hybrid DFT (HSE06) predicts that an O–In defect pair (O_i–In_Ga) in monoclinic Ga2O3 (q = -1, S = 1/2, 6-fold coordinated Ga site with a mean O–Ga distance of 2.00 Å, approximate C1 symmetry) (remark: this charge is never the stable one) has a summed spin population Σρ(Ga) of -0.02 electrons, a summed spin population Σρ(In) of -0.01 electrons and a summed spin population Σρ(O) of 1.03 electrons.
DD-PBE0 on HSE06 geometries gives a Ga–Ga defect pair (Ga_Zr–Ga_Zr) in monoclinic ZrO2 (spin-1/2 center with charge -1 and roughly C1 symmetry) (remark: this charge is never the stable one) a summed spin population Σρ(Ga) of -0.01 electrons, a summed spin population Σρ(O) of 1.02 electrons and a summed spin population Σρ(Zr) of -0.01 electrons.